a-SiO2 terminated by OH at an areal density of 4.1 nm⁻², band of the Si-O stretch of OH bonded to Si (mixed with the symmetric Si-O stretch of OH bonded to Si; motion of the slab's own bonds; the 3rd highest in wavenumber of 3 such; one mode per cell) at the reacting site after the step O-H* + SiMe3Cl → O-SiMe3* + HCl, 1.5 nm² cell / DFT (PBEsol) (remark: not checked against measurements; one small patch, and a learned potential made the glass; the product may have lower forms; rough, from few k-points) / infrared intensity (per cell, summed over both in-plane directions): 57 km/mol